r2SCAN shifted to the HSE06 gap gives monoclinic Ca$_3$Cu$_3$(PO$_4$)$_4$ [P2$_1$/c] a long-wavelength refractive index of 1.69, an electronic part of the relative permittivity (ε$_{el}$) of 2.86, a real part of the complex refractive index at 589 nm of 1.72, an optical birefringence (λ → ∞) of 0.089, an optical birefringence at 589 nm of 0.103 and a ν$_d$ of 35. DFT-r2SCAN gives Ca3Rh3Ge8 [C2/m] a bulk resistivity times mean free path along the axis where the product is largest of 40.4 ×10⁻¹⁶ Ω m². DFT-r2SCAN gives monoclinic Fe$_2$Co$_3$ [C2/m] a real part of the dielectric constant at a wavelength of 633 nm of -3.9 and an imaginary dielectric function ε$_2$(633 nm) of 18. DFT-HSE06 predicts that triclinic C$_{14}$H$_{14}$O$_2$Se$_2$ [P-1] has a calculated smallest direct gap of 3.41 eV and a calculated band gap including spin-orbit coupling of 3.37 eV. DFT-r2SCAN predicts that hexagonal U$_3$VSb$_5$ [P6$_3$/mcm] has a distance between the nearest vanadium and antimony atoms of 2.83 Å, a shortest Sb–Sb distance of 3.11 Å and a distance between the nearest uranium and antimony atoms of 3.15 Å. r2SCAN+rVV10 predicts that monoclinic La$_6$Bi$_2$SbTe$_3$ [C2/m] has a lanthanum 5d occupation number per atom of 2.1, a lanthanum 4f occupation number per atom of 0.2, a centre of gravity of the occupied La 4f states with respect to the Fermi energy of -1.97 eV, a bismuth 6s occupation number per atom of 1.6, a centre of gravity of the occupied Bi 6s states with respect to the Fermi energy of -10.89 eV and a bismuth 6p occupation number per atom of 3.7. DFT-r2SCAN predicts that PdAg2Zn3 [Cmmm] has a distance between the nearest palladium and zinc atoms of 2.62 Å and a distance between the nearest silver and zinc atoms of 2.67 Å. DFT-r2SCAN gives orthorhombic LaAlGe$_2$ [Cmcm] a formation energy from the elements of -0.56 eV atom⁻¹.